DFT results

We ran PBE on orthorhombic ordered Zr0.5Ti0.5Ge (No. 59) and found that its N(E) within ~0.2 eV of EF is 0.429 states/eV per atom. When tetragonal Ni2In2SnSb (No. 115) (on the lattice of Au2In2SnSb) is calculated with RPBE, the N(E) within ~0.2 eV of EF is 0.673 states/eV per atom. When Ni2PtCuAl2 (P-4m2) is calculated with PBE, the N(E) within ~0.2 eV of EF is 0.622 states/eV per atom. When tetragonal YMnAl (No. 129) (on the lattice of YMnSi) is calculated with PW91, the N(E) within ~0.2 eV of EF is 0.992 states/eV per atom, the spin polarisation near the Fermi level is -26.00 % and the largest local magnetic moment (spin contribution) is 2.179 μB. We ran LAK on trigonal Ti2MoS2Se4 (No. 156) and found that its N(E) within ~0.2 eV of EF is 0.260 states/eV per atom. When CaCu5-type lanthanum pentanickel is calculated with r2SCAN, the N(E) within ~0.2 eV of EF is 0.688 states/eV per atom, the spin polarisation near the Fermi level is -56.37 % and the largest local magnetic moment (spin contribution) is 0.431 μB. When cubic Li3Ga (No. 225) is calculated with SCAN, the N(E) within ~0.2 eV of EF is 0.386 states/eV per atom and the average Fermi velocity is 8.367 10⁵ m/s. We ran LAK on Sr2RuNbO6 (P4/mmm) and found that its N(E) within ~0.2 eV of EF is 0.190 states/eV per atom, its spin polarisation near the Fermi level is -83.60 % and its largest local magnetic moment (spin contribution) is 0.894 μB. We ran AM05 on fcc palladium and found that its N(E) within ~0.2 eV of EF is 2.147 states/eV per atom, its average Fermi velocity is 2.981 10⁵ m/s, its Hill shear modulus is 55.80 GPa, its E_VRH is 153.6 GPa, its elastic constant C11 is 250.2 GPa and its elastic constant C12 is 186.2 GPa. When it is measured, the shear modulus is 46 GPa, the Young's modulus is 113 GPa (fcc), the C11 is 227.1 GPa (cubic, single crystal) and the C12 is 176.04 GPa (fcc, single crystal, 300 K, adiabatic). We ran SCAN on B2 AlRu (No. 221) and found that its N(E) within ~0.2 eV of EF is 0.751 states/eV per atom and its average Fermi velocity is 5.894 10⁵ m/s. We ran optB88-vdW on NbSTe (P-3m1) and found that its N(E) within ~0.2 eV of EF is 0.783 states/eV per atom. When orthorhombic FeNiB (No. 46) is calculated with PBE, the N(E) within ~0.2 eV of EF is 0.750 states/eV per atom, the spin polarisation near the Fermi level is -48.78 % and the largest local magnetic moment (spin contribution) is 2.129 μB. When monoclinic B2NAs (No. 12) (-1% biaxial strain in the (001) plane) is calculated with vdW-DF-C09, the N(E) within ~0.2 eV of EF is 0.136 states/eV per atom. We ran revTPSS on cubic Rb2CrF6 (No. 225) (remark: doubtful: the average over energy may be far from the value at the Fermi level itself, and can even change the other way) and found that its N(E) within ~0.2 eV of EF is 0.839 states/eV per atom. When orthorhombic Sc2Hf5ZrN2 (No. 38) (-2.25% biaxial strain in the (100) plane, other dimensions held) is calculated with PBEsol, the N(E) within ~0.2 eV of EF is 0.627 states/eV per atom, the strain energy is 19.63 meV/atom and the average of the two in-plane principal stresses (tension taken as positive) is -8.038 GPa. When tetragonal V2FeAu (No. 123) (at 4 GPa) is calculated with PBEsol, the N(E) within ~0.2 eV of EF is 1.375 states/eV per atom, the average Fermi velocity is 2.491 10⁵ m/s, the spin polarisation near the Fermi level is 12.88 % and the largest local magnetic moment (spin contribution) is 1.052 μB.